Computed values

RPBE run on interstitial C at the Σ7 (321)[-111] symmetric tilt grain boundary in bcc W, 1 C atom per 0.38 nm² of GB, loaded normal to the GB at 0 K, lateral dimensions fixed, 60-site bicrystal, minimum width 5.5 Å, GB spacing 13 Å, strain relative to the clean bicrystal length, tension positive (remark: not fully relaxed; a rearranged structure's, as it has already given way in part) finished: normal stress (at 17.25% strain) = 18.1 GPa, normal stress (at 21% strain) = 17.9 GPa
r2SCAN run on Σ9 (221)[11̄0] STGB in fcc Cu, tension along z (GB normal) at 0 K, ε_xx = ε_yy = 0, 40-site bicrystal, min. width 2.5 Å, inter-GB distance 12 Å, ENCUT = 450 eV, ε_zz referred to the pure bicrystal length, σ_zz > 0 for tension (remark: a rearranged structure's, as it has already given way in part) finished: normal stress (at 12% strain) = 12.1 GPa, normal stress (at 15% strain) = 13.4 GPa, normal stress (at 15.75% strain) = 13.9 GPa, normal stress (at 16.5% strain) = 12.9 GPa
PBEsol run on the Σ5 (310)[001] symmetric tilt grain boundary in CsCl-type NiAl, pulled along its normal at 0 K with the lateral lattice held, 112-site bicrystal 5.7 Å across at its narrowest with boundaries 13 Å apart, 450 eV cutoff, strain counted from the clean bicrystal's length, tension positive (remark: not fully relaxed) finished: normal stress (at 18% strain) = 14.3 GPa, normal stress (at 21% strain) = 14.2 GPa, normal stress (at 30% strain) = 13.9 GPa
r2SCAN run on hcp Ti symmetric tilt grain boundary with boundary plane (112̄1) and tilt axis [11̄00], tension along z (GB normal) at 0 K, ε_xx = ε_yy = 0, 36-site bicrystal, min. width 5.1 Å, inter-GB distance 13 Å, ENCUT = 450 eV, ε_zz referred to the pure bicrystal length, σ_zz > 0 for tension (remark: a lower structure of the boundary may exist; the cell's two boundaries interact) finished: normal stress (at 0% strain) = 0.0 GPa, normal stress (at 3% strain) = 4.7 GPa, normal stress (at 6% strain) = 8.5 GPa, normal stress (at 9% strain) = 11.6 GPa, normal stress (at 12% strain) = 14.0 GPa, normal stress (at 15% strain) = 15.7 GPa
r2SCAN run on substitutional K at the Σ7 (321)[1̄11] symmetric tilt grain boundary in fcc Au, 1 K atom per 0.32 nm² of GB, loaded normal to the GB at 0 K, lateral dimensions fixed, 44-site bicrystal, minimum width 5.1 Å, GB spacing 12 Å, strain relative to the clean bicrystal length, tension positive (remark: not fully relaxed; a rearranged structure's, as it has already given way in part) finished: normal stress (at 22.5% strain) = 4.3 GPa, normal stress (at 24% strain) = 4.7 GPa
r2SCAN run on (112)[1-10] symmetric tilt grain boundary in C11b WSi2, tension along z (GB normal) at 0 K, ε_xx = ε_yy = 0, 42-site bicrystal, min. width 4.5 Å, inter-GB distance 14 Å, ENCUT = 450 eV, ε_zz referred to the pure bicrystal length, σ_zz > 0 for tension (remark: not fully relaxed) finished: normal stress (at 12% strain) = 15.5 GPa
r2SCAN run on Σ3 symmetric tilt grain boundary with (111) boundary plane and [11̄0] tilt axis in CsCl-type RhAl, tension along z (GB normal) at 0 K, ε_xx = ε_yy = 0, 28-site bicrystal, min. width 4.2 Å, inter-GB distance 12 Å, ENCUT = 450 eV, ε_zz referred to the pure bicrystal length, σ_zz > 0 for tension finished: normal stress (at 0% strain) = 0.0 GPa, normal stress (at 3% strain) = 8.4 GPa, normal stress (at 6% strain) = 14.6 GPa, normal stress (at 9% strain) = 19.1 GPa, normal stress (at 10.5% strain) = 20.9 GPa, normal stress (at 11.25% strain) = 16.9 GPa
PBEsol run on pristine CsCl-type RuAl crystal, smallest cell, too small to slip, elongated along the normal to (111) at 0 K without lateral cell relaxation or shear, tensile stress counted positive finished: normal stress (at 18% strain) = 31.5 GPa, normal stress (at 21% strain) = 32.4 GPa, normal stress (at 24% strain) = 32.5 GPa, normal stress (at 27% strain) = 32.7 GPa, normal stress (at 30% strain) = 32.8 GPa, normal stress (at 33% strain) = 32.9 GPa
PBEsol run on perfect crystal of hcp Ru, smallest cell, too small to slip, elongated along the normal to (112̄2) at 0 K without lateral cell relaxation or shear, tensile stress counted positive finished: normal stress (at 18% strain) = 50.7 GPa, normal stress (at 21% strain) = 50.8 GPa, normal stress (at 21.75% strain) = 50.6 GPa, normal stress (at 22.5% strain) = 50.4 GPa, normal stress (at 24% strain) = 49.7 GPa, normal stress (at 27% strain) = 47.9 GPa
r2SCAN run on pristine CsCl-type IrAl crystal, smallest cell, too small to slip, elongated along the normal to (112) at 0 K without lateral cell relaxation or shear, tensile stress counted positive finished: normal stress (at 30% strain) = 35.0 GPa, normal stress (at 33% strain) = 34.6 GPa, normal stress (at 36% strain) = 34.2 GPa